{"compound": "double perovskite Cs2NaSmCl6", "system": "under 4 GPa pressure", "method": "DFT (r2SCAN)", "density of states within about 0.2 eV of the Fermi energy [states/eV per atom]": 0.818, "spin polarization around the Fermi energy [%]": 100, "max. atomic spin moment ms [μ_B]": 4.963}
{"compound": "Hf3IrCu2Al3", "space_group": "P-62m", "system": "at 12 GPa", "method": "DFT (LDA)", "density of states within about 0.2 eV of the Fermi energy [states/eV per atom]": 0.672}
{"compound": "ordered Zr0.5Ti0.5SeTe", "space_group": "#164", "method": "DFT (r2SCAN)", "density of states within about 0.2 eV of the Fermi energy [states/eV per atom]": 0.261}
{"compound": "PbHgSeTe", "space_group": "#10", "method": "SOGGA", "density of states within about 0.2 eV of the Fermi energy [states/eV per atom]": 0.273}
{"compound": "LaYNi4Ga2", "space_group": "#187", "system": "+3.6% (0001) biaxial strain", "method": "TPSS", "density of states within about 0.2 eV of the Fermi energy [states/eV per atom]": 0.633}
{"compound": "Hf5In", "space_group": "#65", "method": "DFT-PBEsol", "density of states within about 0.2 eV of the Fermi energy [states/eV per atom]": 1.088}
{"compound": "Ag3Sn4", "space_group": "#166", "method": "DFT-PBEsol", "remark": "doubtful: the k-mesh, or the interpolation on it, may be too coarse", "density of states within about 0.2 eV of the Fermi energy [states/eV per atom]": 0.433}
{"compound": "AgCu8", "space_group": "I4/mmm", "method": "DFT (LDA)", "density of states within about 0.2 eV of the Fermi energy [states/eV per atom]": 0.276}
{"compound": "Ni7Ga", "space_group": "I4/mmm", "system": "on the lattice of Fe7Ga", "method": "hybrid DFT (HSE06)", "density of states within about 0.2 eV of the Fermi energy [states/eV per atom]": 0.316, "spin polarization around the Fermi energy [%]": -20.54, "max. atomic spin moment ms [μ_B]": 0.978}
{"compound": "Hf2InN", "space_group": "#160", "method": "LAK", "density of states within about 0.2 eV of the Fermi energy [states/eV per atom]": 0.341, "average band velocity magnitude at EF [10⁵ m/s]": 5.410}
{"compound": "Mo4AlGeC2", "space_group": "P-6m2", "system": "+2.4% biaxial strain in the (10-10) plane", "method": "DFT (r2SCAN)", "density of states within about 0.2 eV of the Fermi energy [states/eV per atom]": 0.573, "total energy per atom referenced to zero strain [meV atom⁻¹]": 17.79, "average in-plane normal stress (+ tensile, − compressive) [GPa]": 8.510}
{"compound": "Li3CoC4", "space_group": "#71", "method": "DFT-PBEsol", "density of states within about 0.2 eV of the Fermi energy [states/eV per atom]": 0.254, "spin polarization around the Fermi energy [%]": -37.36, "Hill-averaged shear modulus GH [GPa]": 49.09, "VRH Young's modulus [GPa]": 120.0, "max. atomic spin moment ms [μ_B]": 0.202, "Voigt-Reuss-Hill Poisson ratio ν_VRH": 0.222}